trigonal InTiHfN (P-3m1) by PBEsol (remark: without LO-TO splitting) → highest phonon wavenumber at q = 0 (without LO–TO splitting) 571 cm-1
monoclinic RhMg2Ca8 (C2/m) by PBEsol (remark: without LO-TO splitting) → highest phonon wavenumber at q = 0 (without LO–TO splitting) 196 cm-1
tetragonal Ga4RhSc5 (P4/mmm) by PET-OMat-S (machine-learned potential) (remark: without LO-TO splitting) → highest phonon wavenumber at q = 0 (without LO–TO splitting) 265 cm-1
hexagonal PtBaTe (P63/mmc) by SevenNet-l3i5 (machine-learned potential) (remark: without LO-TO splitting) → highest phonon wavenumber at q = 0 (without LO–TO splitting) 123 cm-1
orthorhombic PtCoFe (Imm2) by EAM (force field) (remark: without LO-TO splitting) → highest phonon wavenumber at q = 0 (without LO–TO splitting) 255 cm-1
MgZrRhIn (F-43m) by LDA+SOC (remark: without LO-TO splitting) → highest phonon wavenumber at q = 0 (without LO–TO splitting) 300 cm-1
tetragonal Sn2RhZnSr (P4/nmm) by PBEsol (remark: without LO-TO splitting) → highest phonon wavenumber at q = 0 (without LO–TO splitting) 215 cm-1
tetragonal Pt7ZrSi2 (I4/mmm) by MACE-MPA-0 (machine-learned potential) (remark: without LO-TO splitting) → highest phonon wavenumber at q = 0 (without LO–TO splitting) 376 cm-1
orthorhombic Zr2Hf2CN (Cmmm) by PET-OMat-S (machine-learned potential) (remark: without LO-TO splitting) → highest phonon wavenumber at q = 0 (without LO–TO splitting) 591 cm-1
Hf4CoBi2 (I4/mcm) by PBEsol (remark: without LO-TO splitting) → highest phonon wavenumber at q = 0 (without LO–TO splitting) 308 cm-1
HfZrS2Te2 (P2/m) by rVV10 (remark: without LO-TO splitting) → highest phonon wavenumber at q = 0 (without LO–TO splitting) 288 cm-1
Pd4Au3Sn2 (C2/m) by PET-OMAD-S (machine-learned potential) (remark: without LO-TO splitting) → highest phonon wavenumber at q = 0 (without LO–TO splitting) 174 cm-1
Sc2RuNi (P4/mmm) by PET-OMat-S (machine-learned potential) (remark: without LO-TO splitting) → highest phonon wavenumber at q = 0 (without LO–TO splitting) 300 cm-1
orthorhombic GaCuZr (Pnma) by MACE-MPA-0 (machine-learned potential) (remark: without LO-TO splitting) → highest phonon wavenumber at q = 0 (without LO–TO splitting) 245 cm-1
La5PSb4 (I4/mmm) by PET-MAD-S 1.6 (machine-learned potential) (remark: without LO-TO splitting) → highest phonon wavenumber at q = 0 (without LO–TO splitting) 236 cm-1
monoclinic CoPS (P21/c) by PET-OMat-S (machine-learned potential) (remark: without LO-TO splitting) → highest phonon wavenumber at q = 0 (without LO–TO splitting) 446 cm-1
cubic AuMoTi2 (Fm-3m) by PBEsol (remark: without LO-TO splitting) → highest phonon wavenumber at q = 0 (without LO–TO splitting) 238 cm-1
cubic GaPtBa (P213) by PBEsol (remark: without LO-TO splitting) → highest phonon wavenumber at q = 0 (without LO–TO splitting) 218 cm-1
orthorhombic AuMgSr (Pnma) by PBEsol (remark: without LO-TO splitting) → highest phonon wavenumber at q = 0 (without LO–TO splitting) 218 cm-1
tetragonal VBa2S4 (I4/mmm) by MACE-MPA-0 (machine-learned potential) (remark: without LO-TO splitting) → highest phonon wavenumber at q = 0 (without LO–TO splitting) 253 cm-1
rhombohedral ordered Mg0.4Cd0.6Se0.2Te0.8 (R3m) by MACE-MPA-0 (machine-learned potential) (remark: without LO-TO splitting) → highest phonon wavenumber at q = 0 (without LO–TO splitting) 274 cm-1
monoclinic NiPdPt2Fe2 (Cm) by PBEsol (remark: without LO-TO splitting) → highest phonon wavenumber at q = 0 (without LO–TO splitting) 247 cm-1
orthorhombic Pd11V (Cmmm) by PBEsol (remark: without LO-TO splitting) → highest phonon wavenumber at q = 0 (without LO–TO splitting) 235 cm-1
tetragonal Y2Ba2Ge2O (I4/mmm) by PBEsol (remark: without LO-TO splitting) → highest phonon wavenumber at q = 0 (without LO–TO splitting) 360 cm-1